First-principles data

Q: What does LDA give for AlPOTeSe2 (P1) (remark: doubtful)?
A: The effective mass of electrons is 0.84 m_e.

Task: estimate the LDA result for BaSiSe$_3$ (C2/m, no. 12) (remark: doubtful).
Answer: effective mass of electrons 0.68 m_e

Task: estimate the r²SCAN+rVV10 result for ordered InAsS$_{0.5}$Te$_{2.5}$ (R3m, no. 160) (remark: doubtful: the gap is so narrow that the bands may be inverted).
Answer: effective mass of electrons 0.19 m_e

Task: estimate the PBEsol result for NaHgSbSe4 (I-4).
Answer: effective mass of electrons 0.28 m_e

Q: What does r²SCAN give for Fr$_4$ZnAs$_2$ (R-3m, no. 166)?
A: The effective mass of electrons is 0.22 m_e.

Q: What does r²SCAN give for ordered AlP$_{0.8}$Sb$_{0.2}$ (Imm2, no. 44)?
A: The effective mass of electrons is 0.33 m_e.

Q: What does r²SCAN give for ordered In$_{0.25}$Al$_{0.75}$As$_{0.5}$Sb$_{0.5}$ (Pm, no. 6)?
A: The effective mass of electrons is 0.17 m_e.

Q: What does r²SCAN give for CsMgSbBr$_6$ (P312, no. 149) (remark: doubtful)?
A: The effective mass of electrons is 1.21 m_e.

Q: What does LDA give for VInSbF$_6$ (P3, no. 143)?
A: The effective mass of electrons is 0.90 m_e.

Task: estimate the PBEsol result for Pb$_2$HgS$_2$Se (P-3m1, no. 164).
Answer: effective mass of electrons 0.22 m_e

Task: estimate the PBEsol result for LiAgTaNbO$_6$ (R3, no. 146) (remark: doubtful: two programs disagree under PBEsol).
Answer: effective mass of electrons 1.42 m_e

Q: What does MN15-L give for BaSrMgAs$_2$ (Cm, no. 8)?
A: The effective mass of electrons is 0.43 m_e.

Task: estimate the LDA result for SrMg5As4 (P-3m1).
Answer: effective mass of electrons 0.38 m_e

Q: What does AK13 give for KAlS$_2$ (C2/c, no. 15)?
A: The effective mass of electrons is 1.37 m_e.

Task: estimate the r²SCAN result for Hf2ZrS6 (Cm).
Answer: effective mass of electrons 0.62 m_e

Q: What does LDA give for CuCdGaS3 (Cm)?
A: The effective mass of electrons is 0.11 m_e.